At the harmonic transition-state theory on r2SCAN+rVV10//rev-vdW-DF2 level, the reaction Rh(EtCp)(chd)* + O* → Rh(cyclo[CH2CHCHCHCHCH])(EtCp)* + OH* on Rh(100) (chd: 1,3-cyclohexadiene) (remark: the same calculation in rev-vdW-DF2 missed its lab check on barriers) shows a log10 k_fwd (s⁻¹ per site, unit coverages) at 200 °C of -4.3, a log10 k_fwd (s⁻¹ per site, unit coverages) at 300 °C of -1.2 and a log10 k_fwd (s⁻¹ per site, unit coverages) at 400 °C of 0.9.